Calculated properties

Crystal & Symmetry & Functional & Remark & Result \\
\hline
orthorhombic HfW$_2$N$_2$ & Immm & DFT (PBEsol) & without LO-TO splitting & highest-frequency Γ mode without LO–TO splitting 581 cm⁻¹ \\
monoclinic Cs$_2$Pb$_2$BrCl$_5$ & Cm & r2SCAN meta-GGA & - & cell length a 14.55 Å; b-axis lattice constant 4.378 Å; c lattice constant 11.00 Å; mass density 4.441 g/cm^3; avg. NN distance r$_{NN}$ 3.026 Å; β (conventional cell) 90.37 deg \\